DFT results

According to r²SCAN, cleavage through a sheet of C on Al sites in the (10-10) plane of AlN [P63mc] (wurtzite structure, 1.62 C per nm² or 1 per 4 primitive cells of the plane, neutral cell, cut between atomic planes 1.79 Å apart, with Al and N outermost on both sides) has a rigid separation energy (at a rigid opening of 2.2 Å) of 5.225 J/m² and a rigid separation energy (rigidly separated, far apart) of 5.595 J/m².
At the r²SCAN level, cleavage fracture along a (100) sheet of B_i defects in titanium mononitride [No. 225] (2.79 B/nm² (1 per 4 in-plane primitive cells), charge-neutral cell, cleaved between planes 2.12 Å apart, Ti and N in the outermost layer of both faces) shows a rigid separation energy (at a rigid opening of 2.2 Å) of 2.666 J/m² and a rigid separation energy (rigidly separated, far apart) of 2.856 J/m².
According to r²SCAN, cleavage fracture along a (111) sheet of C_i defects in cobalt disilicide [No. 225] (CaF2-type structure, C areal density 2.05 nm⁻² or 1 per 4 in-plane primitive cells, neutral supercell, cut between layers spaced 1.53 Å, Si outermost on both faces) has a rigid separation energy (at a rigid opening of 0.25 Å) of 0.381 J/m², a rigid separation energy (at a rigid opening of 0.45 Å) of 0.944 J/m², a rigid separation energy (at a rigid opening of 0.65 Å) of 1.516 J/m², a rigid separation energy (at a rigid opening of 0.9 Å) of 2.124 J/m², a rigid separation energy (at a rigid opening of 1.4 Å) of 2.845 J/m² and a rigid separation energy (at a rigid opening of 2.2 Å) of 3.159 J/m².
According to r²SCAN, (001) cleavage with Si replacing Mo atoms at the fracture plane in molybdenum disilicide [No. 139] (C11b-type, 2.44 Si atoms/nm², i.e. 1 per 4 in-plane primitive cells, neutral supercell, 1.33 Å gap between cut planes, Si on both fracture surfaces) has a rigid separation energy (at a rigid opening of 2.2 Å) of 3.730 J/m² and a rigid separation energy (rigidly separated, far apart) of 4.066 J/m².